Computed values

compound; symmetry; theory; result; measured
Na₂SnGeI₃Br₃; #146; r2SCAN meta-GGA; electronic contribution to the dielectric constant 5.08; -
Mn₆Ti₅Ge₇O₃₀; #2; HSE06, on the structure from r²SCAN+U; electronic contribution to the dielectric constant 4.04; -
Ba₃ZrS₅; #123; r2SCAN meta-GGA; electronic contribution to the dielectric constant 5.88; -
BiAsO₃; #9; r2SCAN meta-GGA; electronic contribution to the dielectric constant 4.74; -
Gd6WO12; R-3; HSE06, on the structure from r²SCAN; electronic contribution to the dielectric constant 4.14; -
RbTlEr₄Ta₂W₄O₂₄; #3; PBE0; "electronic contribution to the dielectric constant 3.94; minimum optical phonon frequency at q = 0 32 cm⁻¹; highest zone-centre phonon wavenumber with the longitudinal-optical (LO) correction 1008 cm⁻¹"; -
BiNb₃O₉; #7; HSE06 hybrid DFT; "electronic contribution to the dielectric constant 5.12; minimum optical phonon frequency at q = 0 50 cm⁻¹; highest zone-centre phonon wavenumber with the longitudinal-optical (LO) correction 976 cm⁻¹"; -
BiTa7O19; P-6c2; r²SCANh; "electronic contribution to the dielectric constant 5.14; minimum optical phonon frequency at q = 0 41 cm⁻¹; highest zone-centre phonon wavenumber with the longitudinal-optical (LO) correction 1009 cm⁻¹"; -
Tl₂InSbSe₄; #166; r2SCAN meta-GGA; "electronic contribution to the dielectric constant 15.00; min. optical phonon freq. 31 cm⁻¹; highest zone-centre phonon wavenumber with the longitudinal-optical (LO) correction 194 cm⁻¹; largest principal refractive index 4.03; ⟨Z*⟩(In) 4.63 e"; -
NaAgTa₂N₄; #164; HSE06 hybrid DFT; "electronic contribution to the dielectric constant 8.13; minimum optical phonon frequency at q = 0 25 cm⁻¹; highest zone-centre phonon wavenumber with the longitudinal-optical (LO) correction 746 cm⁻¹"; -
MgCdSi₂P₄; #7; HSEsol; "electronic contribution to the dielectric constant 8.27; minimum optical phonon frequency at q = 0 62 cm⁻¹; highest zone-centre phonon wavenumber with the longitudinal-optical (LO) correction 542 cm⁻¹"; -
aluminum oxide; #8; r2SCAN meta-GGA; "electronic contribution to the dielectric constant 2.84; minimum optical phonon frequency at q = 0 25 cm⁻¹; highest zone-centre phonon wavenumber with the longitudinal-optical (LO) correction 994 cm⁻¹"; Al2O3 (phase not stated): electronic permittivity 3.1
B₂P₂O₇F₂; #2; r2SCAN meta-GGA; "electronic contribution to the dielectric constant 2.37; minimum optical phonon frequency at q = 0 120 cm⁻¹; highest zone-centre phonon wavenumber with the longitudinal-optical (LO) correction 1338 cm⁻¹"; -
In₂Al₃As₅; #119; r²SCANh; "electronic contribution to the dielectric constant 8.97; minimum optical phonon frequency at q = 0 52 cm⁻¹; highest zone-centre phonon wavenumber with the longitudinal-optical (LO) correction 381 cm⁻¹"; -
Sc2Al4WO12; R-3; r2SCAN meta-GGA; "electronic contribution to the dielectric constant 4.25; minimum optical phonon frequency at q = 0 181 cm⁻¹; highest zone-centre phonon wavenumber with the longitudinal-optical (LO) correction 884 cm⁻¹"; -
InSbO₃; #62; r²SCANh; "electronic contribution to the dielectric constant 5.10; minimum optical phonon frequency at q = 0 84 cm⁻¹; highest zone-centre phonon wavenumber with the longitudinal-optical (LO) correction 674 cm⁻¹"; -
Ba₃SrZr₄O₁₂; #137; r2SCAN meta-GGA; "electronic contribution to the dielectric constant 4.43; minimum optical phonon frequency at q = 0 51 cm⁻¹; highest zone-centre phonon wavenumber with the longitudinal-optical (LO) correction 795 cm⁻¹; mean polar phonon frequency 101 cm⁻¹; smallest principal static dielectric constant 44.5"; -
orthorhombic SrCuO₂; -; HSE06, on the structure from r²SCAN+U; electronic contribution to the dielectric constant 4.23; -
ZnBe(CN₂)₂; #122; r²SCANh; "electronic contribution to the dielectric constant 3.44; minimum optical phonon frequency at q = 0 49 cm⁻¹; highest zone-centre phonon wavenumber with the longitudinal-optical (LO) correction 2315 cm⁻¹"; -
BiScS3; Pnma; r²SCANh; "electronic contribution to the dielectric constant 9.03; minimum optical phonon frequency at q = 0 34 cm⁻¹; highest zone-centre phonon wavenumber with the longitudinal-optical (LO) correction 375 cm⁻¹"; -
Mg₂TaN₃; #36; r2SCAN meta-GGA; "electronic contribution to the dielectric constant 4.89; minimum optical phonon frequency at q = 0 136 cm⁻¹; highest zone-centre phonon wavenumber with the longitudinal-optical (LO) correction 873 cm⁻¹"; -
ZrTi₃O₈; #13; HSE06 hybrid DFT; "electronic contribution to the dielectric constant 4.85; minimum optical phonon frequency at q = 0 111 cm⁻¹; highest zone-centre phonon wavenumber with the longitudinal-optical (LO) correction 869 cm⁻¹"; -
LiBi₃S₅; #12; r2SCAN meta-GGA; electronic contribution to the dielectric constant 11.34; -
Si₁₉As₆H₆F₄; #143; r2SCAN meta-GGA; "electronic contribution to the dielectric constant 6.98; minimum optical phonon frequency at q = 0 42 cm⁻¹; highest zone-centre phonon wavenumber with the longitudinal-optical (LO) correction 2230 cm⁻¹; polar coupling factor 1/ε(∞) − 1/ε(0) 0.0131"; -